compound & system & method & remark & result \\
\hline
clean W(110) & reaction C8H20NSi* → CH2* + C7H18NSi* at a full inhibitor layer of (tert-butyl)(dimethylamino)dimethylsilane (bound by SiMe2(tBu)(NMe2) → SiC8H20N* + ½ H2; 2.0 per nm²), slab cell with a surface area of 1.48 nm² & r2SCAN+rVV10 & - & transition-state Bader charge of the reacting Si atom 2.38 e; transition-state Bader charge of the reacting C atom -1.04 e; transition-state Bader charge of the reacting N atom -1.45 e \\
a-SiO$_2$ (4.1 OH/nm²) & reaction C4H7O2* + H2O → nPrCOOH + OH* at a full inhibitor layer of butanoic acid (bound by nPrCOOH + OH* → C4H7O2* + H2O; 3.4 per nm²), slab cell with a surface area of 1.45 nm² & r2SCAN+rVV10 & one patch of a glass that a learned potential made; the slab has a lower form & transition-state Bader charge of the reacting Si atom 3.34 e; transition-state Bader charge of the reacting H atom 0.65 e \\
a-HfO$_2$ (6.7 OH/nm²) & reaction O-[C4H12NSi]* + Hf(OiPr)4 → O-Hf(OiPr)3* + [C4H12NSi]OiPr (Hf(OiPr)4 = tetraisopropoxohafnium) at a full inhibitor layer of bis(dimethylamino)dimethylsilane (bound by SiMe2(NMe2)2 + H* → SiC4H12N* + C2H7N; 1.7 per nm²), slab cell with a surface area of 1.19 nm² & r2SCAN+rVV10 & one patch of a glass that a learned potential made & transition-state Bader charge of the reacting Si atom 3.06 e; transition-state Bader charge of the reacting Hf atom 2.68 e \\